DFT results

Within r²SCAN + spin-orbit coupling, (NH4)2SiF6 (P63mc) is found to have a spin splitting of the valence band of 0.00 meV and a magnitude of the conduction-band spin splitting of 0.00 meV. BiInO3 (R3c) was studied in r²SCAN + spin-orbit coupling, where its spin splitting of the valence band equals 6 meV, its magnitude of the conduction-band spin splitting equals 280 meV and its CB spin-splitting coefficient α equals 0.97 eV Å. C3H5NO (P21/c) was studied in r²SCAN + spin-orbit coupling, where its spin splitting of the valence band equals 0.00 meV, its α (VB spin splitting) equals 0.00 eV Å, its magnitude of the conduction-band spin splitting equals 0.00 meV and its CB spin-splitting coefficient α equals 0.00 eV Å. Within r²SCAN + spin-orbit coupling, La(CN2)Cl (P21/m) is found to have a spin splitting of the valence band of 0.00 meV, an α (VB spin splitting) of 0.00 eV Å, a magnitude of the conduction-band spin splitting of 0.00 meV and a CB spin-splitting coefficient α of 0.00 eV Å. RbPbClF₂ (#63) was studied in r²SCAN + spin-orbit coupling, where its spin splitting of the valence band equals 0.00 meV, its α (VB spin splitting) equals 0.00 eV Å, its magnitude of the conduction-band spin splitting equals 0.00 meV and its CB spin-splitting coefficient α equals 0.00 eV Å. Within r²SCAN + spin-orbit coupling, Cs₂H₂Te (#15) is found to have a spin splitting of the valence band of 0.00 meV, an α (VB spin splitting) of 0.00 eV Å, a magnitude of the conduction-band spin splitting of 0.00 meV and a CB spin-splitting coefficient α of 0.00 eV Å. Within r²SCAN + spin-orbit coupling, C9H10N2S2 (P-1) is found to have a spin splitting of the valence band of 0.00 meV, an α (VB spin splitting) of 0.00 eV Å, a magnitude of the conduction-band spin splitting of 0.00 meV and a CB spin-splitting coefficient α of 0.00 eV Å. Y₄N₂Te₃ (#14) was studied in r²SCAN + spin-orbit coupling, where its spin splitting of the valence band equals 0.00 meV, its α (VB spin splitting) equals 0.00 eV Å, its magnitude of the conduction-band spin splitting equals 0.00 meV and its CB spin-splitting coefficient α equals 0.00 eV Å. La₅Y₁₁O₂₄ (#1) was studied in r²SCAN + spin-orbit coupling, where its spin splitting of the valence band equals 13 meV, its α (VB spin splitting) equals 0.11 eV Å and its magnitude of the conduction-band spin splitting equals 0.00 meV. CsMgScI₆ (#149) was studied in r²SCAN + spin-orbit coupling, where its spin splitting of the valence band equals 0.00 meV and its magnitude of the conduction-band spin splitting equals 0.00 meV. SrV2O6 (C2/m) was studied in r²SCAN + spin-orbit coupling, where its spin splitting of the valence band equals 0.00 meV, its α (VB spin splitting) equals 0.00 eV Å, its magnitude of the conduction-band spin splitting equals 0.00 meV and its CB spin-splitting coefficient α equals 0.00 eV Å. Within r²SCAN + spin-orbit coupling, AgTeO₃ (#14) is found to have a spin splitting of the valence band of 0.00 meV, an α (VB spin splitting) of 0.00 eV Å, a magnitude of the conduction-band spin splitting of 0.00 meV and a CB spin-splitting coefficient α of 0.00 eV Å.